[r²SCAN+D3(BJ)] TiPtSe3Te (space group Pm), sheet, 2 layers (remark: doubtful): ionization energy = 5.03 eV